Q: What does r2SCAN, Reuss's bound at 300 K give for orthorhombic praseodymium borate?
A: The Reuss bulk modulus at 300 K by r2SCAN is 110.2 GPa.

Task: estimate the r2SCAN+rVV10 result for a (101) slab of KNa<sub>3</sub>InGa<sub>3</sub>BiSb<sub>15</sub> (space group Pm) (remark: may be polar).
Answer: surface energy 0.53 J/m2

Experiment gives La2Sn2O7 (Fd-3m) a band gap of 4.5 eV (pyrochlore).
Q: What does r²SCAN give for lanthanum stannate pyrochlore?
A: The calculated band gap is 3.52 eV.

Q: What does r²SCAN give for a (131) slab of Hf<sub>3</sub>CN (space group C2/m)?
A: The work function is 3.36 eV.